DFT results

At the HSE06 hybrid DFT level, in-plane P_S + V_S pair in a suspended 2H-MoS2 monolayer (remark: such sites, shapes and spins missed their lab check) shows a shortest P–Mo interatomic distance at charge -1 of 2.40 Å, a Bader charge of the P atom in charge state -1 of -0.46 e, a total magnetic moment (spin only) in charge state -2 of 1 Bohr magnetons, a shortest P–Mo interatomic distance at charge -2 of 2.42 Å and a Bader charge of the P atom in charge state -2 of -0.49 e.